Task: estimate the r2SCAN+rVV10 result for the reaction O-Hf(C5H5)(NMe2)(OH)* + H2O → O-Hf(C5H5)(OH)2* + HNMe2 (co-reactant's ligand exchange; following O-H* + HfCp(NMe2)3 → O-Hf(C5H5)(NMe2)2* + HNMe2 and then O-Hf(C5H5)(NMe2)2* + H2O → O-Hf(C5H5)(NMe2)(OH)* + HNMe2; the grafted Hf is bonded to one O of the surface) on α-cristobalite SiO2(101) with single silanols (one OH per surface Si) at 4.9 per nm² (slab model with a 1.63 nm² lateral cell).
Answer: Bader charge of the reacting Hf atom at the transition state 2.54 e and Bader charge of the reacting N atom at the transition state -1.22 e

Q: What does DFT-r2SCAN give for a Zn atom (bonded to 4 O at 1.97 to 1.99 Å) in amorphous In-Ga-Zn oxide (In:Ga:Zn = 1:3:6) (defect-free, quenched sample 4) (remark: such values missed their lab check; a learned potential made the glass)?
A: The quadrupole coupling C_Q of ⁶⁷Zn is -9.6 MHz and the field-gradient asymmetry η is 0.29.